Formula; Space group; Functional; Remark; Excess enthalpy over a mechanical mixture of Imm2 Cu2GeSeTe2 and Imm2 Cu2GeSTe2 [meV/atom]
Cu4Ge2SeSTe4; Cm; optPBE-vdW; doubtful: it includes the strain energy of another functional's geometry; 1.192